Calculated properties

With r²SCAN, we obtain for an O atom (bonded to 1 In and 3 Zn; 3.43 Å from the defect) at interstitial H (charge +1; as a hydroxyl; nearest metals Zn at 2.5 Å, Zn at 2.5 Å, In at 2.6 Å, Zn at 2.9 Å and Zn at 2.9 Å) in amorphous In-Zn oxide (In:Zn = 1:1) (remark: such values missed their lab check; a learned potential made the glass) a quadrupole coupling C_Q of ¹⁷O of 3.21 MHz and a field-gradient asymmetry η of 0.58.
With HSE06 on r²SCAN geometries, we obtain for an O atom (bonded to 4 In; 3.11 Å from the defect) at interstitial H (charge -1; as H on metal; nearest metals In at 1.8 Å, Zn at 2.2 Å, In at 2.8 Å, In at 3.2 Å and In at 3.2 Å) in amorphous indium gallium zinc oxide with an atomic ratio of In:Ga:Zn = 10:1:1 (remark: such values missed their lab check; a learned potential made the glass; usually not the lowest form at this charge; includes a lasting rearrangement of the glass) a quadrupole coupling C_Q of ¹⁷O of 1.55 MHz.